amorphous In-Ga-Zn oxide (In:Ga:Zn = 1:3:6), 12 O atoms (those within 4 Å of the defect) at an O vacancy (charge +2; the missing O was bonded to 1 In and 2 Zn; nearest metals In at 2.3 Å, Zn at 2.6 Å, Zn at 2.9 Å, Zn at 2.9 Å and Zn at 3.1 Å) / DFT-r2SCAN (remark: not checked against measurements; a learned potential made the glass; without the cell's charged background, about 0.2 eV higher per unit of positive charge) / mean initial-state O 1s core-level shift (CLS) in binding energy vs. the same atoms without the defect 0.17 eV
TlTi2C MAX phase, geometry optimized at the r²SCAN level / DFT-r2SCAN / ρ₀λ product along a (constant mean free path approximation) 15.2 ×10⁻¹⁶ Ω m² / product of bulk resistivity and electron mean free path for current along c, with constant mean free path 71.5 ×10⁻¹⁶ Ω m² / product of bulk resistivity and electron mean free path ρ0λ (constant λ, conductivity averaged over directions) 20.6 ×10⁻¹⁶ Ω m²
Sn–O bond cleavage in Sn(OH)3-OSn(OH)3 (a cluster model of SnO2) by OH⁻ in aqueous solution, extra explicit H2O: 6, etchant: 1 mol/L, reaction type: hydrolysis / ωB97M-V/SMD//B3LYP-D4 (remark: this method missed its lab check; rough, as its top isn't a saddle; the metal has fewer neighbors than in many solids, so may react far more easily than its film; the metal may hold too few waters; ωB97M-V's barriers on metals are below measured ones; forms with a further bridge, which can be much lower, were left out) / largest free energy barrier at 25 °C measured from the reactants or any preceding minimum 36.8 kJ/mol / lg(k/s⁻¹) per bond from Eyring theory at 25 °C and c(etchant) = 1 mol/L 6.3
a-TiO2 slab with 4.1 surface OH per nm², MoO2Cl2 adsorbed on a full inhibitor layer of acetic acid (bound by AcOH + OH* → C2H3O2* + H2O; 4.1 per nm²), less one molecule per cell,, 1.46 nm² periodic slab model / ωB97M-V//r²SCAN+rVV10 (remark: not checked against measurements; one patch of a glass that a learned potential made) / energy of molecular adsorption, with negative values meaning bound -0.98 eV
amorphous In-Ga-Zn-O (In:Ga:Zn = 4:2:3), O atom (bonded to 1 In, 1 Ga and 1 Zn at 1.82 to 2.11 Å), pristine, quenched model 5 / DFT-r2SCAN (remark: such values missed their lab check; a learned potential made the glass) / ¹⁷O quadrupole coupling C_Q (eQV_zz/h) 6.12 MHz / asymmetry parameter of the nuclear quadrupole interaction 0.11
Cl-modified Ru(0001) (4.0 Cl nm⁻² added to the bare surface), recoil ejection of Cl from the surface, Cl recoil perpendicular to and away from the surface, outermost site, 3 Cl–Ru surface bonds, cell area 0.76 nm², 0 K / DFT-r2SCAN (remark: this method missed its lab check on differences between elements' cohesive energies) / vertical dissociation energy for removing a neutral chlorine atom at fixed geometry 3.91 eV
cubic Y2O3 [Ia-3], Pt in an interstitial position / r²SCAN with HSE06 band edges (remark: a lower state may be missing) / E_ZPL (electron capture, initial charge +2) 2.98 eV / Franck–Condon shift for electron capture at charge +2 1.62 eV / spectral width of the emission at T = 300 K (e⁻ capture, initial q = +2) 0.80 eV
isolated Br⁰–Xe⁰ atom pair, lowest state found, repulsive part of V(R), classical collision of moving Br with stationary Xe, lab-frame projectile energy / scalar-relativistic r²SCAN (remark: not checked against measurements) / nuclear stopping cross-section εn at an incident energy of 161 eV 424 eV Å² / nuclear stopping cross-section εn at an incident energy of 483 eV 770 eV Å² / nuclear stopping cross-section εn at an incident energy of 1609 eV 1380 eV Å² / nuclear stopping cross-section εn at an incident energy of 4826 eV 2160 eV Å²
Cl-terminated Ge(100)-(2×1) (one Cl per dimer atom), surface Cl atom (bonded to Ge; level with the surface's top heavy atom; one of 8 alike) / r²SCAN on r²SCAN+rVV10 geometries / ground-state QTAIM charge of Cl -0.50 e / Bader charge on Cl in the core-hole state, including the charge of the hole 0.10 e
the gas-phase reaction Ru(triaz)3 → Ru(triaz)2 + triaz, triaz: 1,3-diisopropyltriazenido / PBE0-D3(BJ) (remark: not checked against measurements) / DH_298 (bond dissociation enthalpy) 283.8 kJ/mol / reaction entropy at 298 K and 1 bar 255 J/(mol K)
Ga-Zn-O in the amorphous phase (Ga:Zn at. ratio 1:2), O vacancy (charge +1; the missing O was bonded to 1 Ga and 2 Zn; nearest metals Ga at 1.7 Å, Zn at 1.9 Å, Zn at 2.3 Å, Ga at 3.0 Å and Ga at 3.5 Å) / LAK on r²SCAN geometries (remark: not checked against measurements; a learned potential made the glass; this form is never the stable one in HSE06) / In, Ga and H hyperfine-induced ESR width (SD of the full spectrum about its centre) 82.4 mT / root-mean-square width of the entire electron spin resonance spectrum arising from indium, gallium and hydrogen hyperfine interactions (neglecting the nucleus that broadens it most) 1.6 mT / unpaired-spin participation ratio relative to the cell size (about 160 atoms) 0.047
anatase TiO2 supercell of 8 formula units with 2 Ga substituting for Ti and 2 Cl for O, most stable arrangement identified, P21 cell fully relaxed at 0 GPa, ideal anatase axis convention with a ≤ b / DFT-PBEsol (remark: the same calculation in r2SCAN+rVV10 missed its lab check; the anatase cell is probably only metastable) / wavenumber of the soft transverse optical phonon polarised along a 290 1/cm / ω_soft (E ∥ b) 290 1/cm / soft-mode frequency along the c axis 175 1/cm / fraction of the a-axis ionic permittivity due to the soft mode 0.12 / soft-mode dielectric strength normalised to the sum over all polar phonons (E ∥ b) 0.12 / fractional soft-mode contribution to ε_ion along c 0.13